When monoclinic Ti₃NbAl₄ [C2, #5] is calculated with r2SCAN, the volume is 16.3 Å³/atom. When ε-Cu₃Sn [Pmmn, #59] is calculated with HISS, the density of states within about 0.2 eV of the Fermi level is 0.185 states/eV per atom. When monoclinic mercuric molybdate [C2/c, #15] (+2.4% biaxial strain in (100), no Poisson relaxation) is calculated with PBEsol, the energy relative to the unstrained cell is 6.226 meV/atom and the mean in-plane stress, positive in tension is 2.849 GPa. When orthorhombic WTiSi [Pmmn, #59] is calculated with mBEEF (remark: doubtful: it includes the strain energy of another functional's geometry), the energy of formation is -0.42 eV/atom. When InGaAs2 [Cm] (-0.75% biaxial strain in the (001) plane) is calculated with HISS, the volume is 24.8 Å³/atom. When orthorhombic MgCd₃S₂Se₂ [Fmm2, #42] is calculated with PET-OMat-S (machine-learned potential) (remark: without LO-TO splitting), the top optical phonon is 310 cm-1. When rhombohedral Pb₃SnS₄ [R-3m, #166] (under biaxial strain of +1.2% in the (0001) plane) is calculated with r2SCAN, the energy relative to the unstrained cell is 1.934 meV/atom and the mean in-plane stress, positive in tension is 0.980 GPa. When monoclinic In₂Ga₂Se₃Te [Cm, #8] is calculated with rVV10, the volume is 29.6 Å³/atom. We ran PBEsol on hexagonal RbAgTe [P-6m2, #187] and found that its calculated band gap is 0.33 eV. We ran r2SCAN on rhombohedral NaRhS₂ [R-3m, #166] and found that its energy of formation is -0.95 eV/atom. We ran PBEsol on Hg2Zn3Se2Te3 [R3m] and found that its energy of formation is -0.34 eV/atom. We ran HSE06 on cubic Sr₂ScNbO₆ [Fm-3m, #225] (fixed Ba₂ScNbO₆ cell) and found that its calculated band gap is 4.22 eV.